DFT results

## amorphous indium zinc oxide with an atomic In:Zn ratio of 2:1, In atom (bonded to 5 O; to 6 O without the defect; 2.77 Å from the defect) at an O vacancy (charge +2; the missing O was bonded to 4 In and 1 Zn; nearest metals Zn at 2.3 Å, In at 2.4 Å, In at 2.4 Å, In at 2.5 Å and In at 2.8 Å)
DFT-r2SCAN results
remark: not checked against measurements; a learned potential made the glass; includes a lasting rearrangement of the glass; without the cell's charged background, about 0.2 eV higher per unit of positive charge; with the core hole its sign may differ
initial-state In 1s binding-energy shift (relative to its element's mean in the defect-free film): 0.03 eV
initial-state In 1s binding-energy shift (relative to the same atom without the defect): 0.10 eV